Computed values

According to r²SCAN on r²SCAN+rVV10 geometries, a freestanding HfO2 membrane with (-111) faces and 5 cation layers, derived from the monoclinic P21/c polymorph (each face with 2 O exchanged for NH per 44 Å²) (remark: not checked against measurements) has a surface formation energy (mean of both faces, relative to the crystal and free NH3 and H2O at 0 K) of 2.0 J/m^2, an energy with respect to the bulk monoclinic (P21/c) phase and isolated NH3 and H2O molecules at 0 K of 543.2 meV per cation and a surface functionalization energy per O replaced by NH (from the bare film, reactant NH3, byproduct H2O, negative if downhill) of 0.999 eV.